{"formula": "Na3In2CoO6", "sg": "C2/m", "xc": "LDA", "ΔE_mix vs. R3̄m NaCoO₂ and R3̄m NaInO₂ [meV/atom]": 52.03}